Calculated properties

| formula | symmetry | system | method | remark | result |
|---|---|---|---|---|---|
| zinc-blende ZnS | - | H(i)-Ag(Zn) pair, charge 0, C3v symmetry, local vibrational mode: the highest of 4, mainly a stretch of S-H | r2SCAN | - | mode kinetic energy fraction on the defect H 0.97; modal KE fraction (S neighbour, 1.37 Å from defect H) 0.03; displacement angle θ relative to ⟨111⟩ (defect H) 0 deg |
| 4H-SiC | - | F(i)-Mg(Si) pair, 4H polytype, charge -1, C1 but nearly Cs symmetry, local vibrational mode: the highest of 6 found about its light atoms, mainly a stretch of C-F | r2SCAN | the structure changed as it relaxed; further local modes may be missing | mode kinetic energy fraction on the defect F 0.50; kinetic energy fraction of the mode localized on a C neighbor at 1.43 Å from the defect F 0.41; mode kinetic energy fraction on the defect Mg 0.02; angle between the c axis and the displacement of the defect F atom 5 deg |
| wurtzite ZnO | P63mc | Al on Zn's site next to Cu on Zn's site, charge +1, Cs symmetry, local vibrational mode: the highest of 7, mainly a stretch of O-Al | r2SCAN | - | modal KE fraction (O neighbour, 1.77 Å from defect Al) 0.56; mode kinetic energy fraction on the defect Al 0.37; angle between the c axis and the displacement of the defect Al atom 0 deg |
| α-GaN | - | O(i) center, charge -2, C3v symmetry, local vibrational mode: the highest of 3 found about its light atoms, degenerate | r2SCAN | - | modal KE fraction (N neighbour, 2.36 Å from defect O) 0.79; mode kinetic energy fraction on the defect O 0.13 |
| o-HfO2 | No. 29 | Mg(Hf)-C(O) pair, charge +4, at a 4-fold site of O, C1 symmetry, local vibrational mode: the 2nd highest of 4 | r2SCAN | - | mode kinetic energy fraction on the defect C 0.73; kinetic energy distribution (KED) fraction for the more strongly contributing of 2 O atoms located 1.30 Å from the defect C 0.13; kinetic energy distribution (KED) fraction for the more weakly contributing of 2 O atoms located 1.30 Å from the defect C 0.12 |
| monoclinic ZrO2 | No. 14 | C(O)-Al(Zr) pair, charge +2, at a 3-fold site of O, C1 symmetry, local vibrational mode: the highest of 2, mainly a stretch of O-C | r2SCAN | - | mode kinetic energy fraction on the defect C 0.62; modal KE fraction (O neighbour, 1.34 Å from defect C) 0.33; modal KE fraction (O neighbour, 1.39 Å from defect C) 0.03 |
| rutile SnO2 | No. 136 | Ta(Sn)-N(O) pair, charge 0, Cs symmetry, local vibrational mode: the only one | r2SCAN | - | mode kinetic energy fraction on the defect N 0.79; fraction of the mode's kinetic energy on a nearby O atom 0.06; angle between the c axis and the displacement of the defect N atom 58 deg |
| cubic InP | No. 216 | Li(In) center, charge -2, Td symmetry, local vibrational mode: the 3rd highest of 3, 3-fold degenerate, in a phonon gap | r2SCAN | - | mode kinetic energy fraction on the 2nd-largest contributor of 3 nearby In atoms 0.03; fraction of the mode's kinetic energy on a nearby In atom (3rd largest contribution among 3 such atoms) 0.03 |